Calculated properties

bare Si(100) p(2x2) slab with tilted dimers, one impact of a neutral 15 eV Ar atom, incident along the normal, aimed at a point 0.1 Å from the highest Si atom, on a line that passes 0.10 Å from Si at the top and 1.82 Å from Si 1.4 Å below the top, slab at 0 K by PBEsol on r2SCAN geometries (remark: not checked against measurements; one trajectory, not a mean; too near zero to tell its sign) => net impact-induced energy change after slab relaxation, counting departed species at rest and taking the unimpacted slab plus free projectile as zero 0.03 eV
surface-fluorinated monoclinic HfO$_{2}$(-111) (F areal density 18.3 nm⁻²), one impact of a neutral 25 eV Ar atom, incident along the normal, aimed at a point 0.1 Å from the middle of the widest gap between the top atoms, on a line that passes 1.73 Å from F 1.0 Å above the top and 1.85 Å from F 0.3 Å above the top, slab at 0 K by PBEsol on r2SCAN geometries (remark: not checked against measurements; one trajectory, not a mean; too near zero to tell its sign) => net impact-induced energy change after slab relaxation, counting departed species at rest and taking the unimpacted slab plus free projectile as zero 0.01 eV